According to LDA, ordered Zr$_{0.5}$Ti$_{0.5}$WSi$_{2}$ [Pmm2, #25] (8 GPa) has an average DOS within approximately ±0.2 eV of the Fermi level of 0.388 states/eV per atom. At the PET-OMat-S (machine-learned potential) level, TaSbO$_{5}$ [Pm, #6] shows a bulk modulus B$_{0}$ of 177 GPa. At the PBE level, ordered Ta$_{0.5}$Nb$_{0.5}$N [P3m1, #156] shows a V/N of 13.2 Å3/atom. At the MACE-MPA-0+D3(BJ) (machine-learned potential) level, Hg$_{3}$Zn$_{3}$STe$_{5}$ [P3m1, #156] shows a softest optical mode frequency at q = 0 (negative if unstable) of 16.78 cm⁻¹. As measured, Ge3N4 (phase not stated) has a formation enthalpy of -15.1 kcal/mol (298 K). At the PET-OMat-S+D3(BJ) (machine-learned potential) level, germanium(IV) nitride [I$\bar{4}$3d, #220] shows a ΔE$_{f}$ of -0.17 eV atom⁻¹. At the LDA level, FeCoNi [Imm2, #44] ([010] axis strained uniaxially by +1.5%) (remark: doubtful) shows an average DOS within approximately ±0.2 eV of the Fermi level of 1.585 states/eV per atom and a spin polarization near the Fermi level of -16.51 %. At the PBE level, TaRu3 [Pm-3m] shows a density of 13.59 g/cm3, a mean nearest-neighbour (NN) spacing of 2.756 angstrom, a lattice parameter a of 3.897 angstrom and an avg. NN distance at the Ru site (12 neighbors) of 2.756 angstrom. According to rigid-ion Morse (force field), Ba2ZrSnO6 [P4/mmm] has a bulk modulus B$_{0}$ of 166 GPa. At the PBE level, SnGeO4 [Cc] shows an avg. NN distance at the Ge site (4 neighbors) of 1.761 angstrom. At the r2SCAN level, β-copper monoselenide (uniaxial strain ∥ [001]: +2.25%, transverse dimensions constant) shows a mean nearest-neighbour (NN) spacing of 2.363 angstrom, a d$_{min}$(Cu–first shell) of 2.285 angstrom and a distance from copper to the furthest atom in its first coordination sphere of 2.505 angstrom. According to r2SCAN, Cs2ScTa2O8 [P4/mmm] (remark: doubtful: it includes the strain energy of another functional's geometry) has a ΔE$_{f}$ of -2.56 eV atom⁻¹. According to PET-OMat-S (machine-learned potential), FeCoPt [I4mm] has a VRH shear modulus G of 39.79 GPa, a Hill-averaged Young's modulus of 111.3 GPa, an elastic stiffness coefficient c$_{11}$ of 266.5 GPa, an elastic stiffness coefficient c$_{12}$ of 94.21 GPa, an elastic stiffness coefficient c$_{13}$ of 184.7 GPa and an elastic stiffness coefficient c$_{33}$ of 202.4 GPa.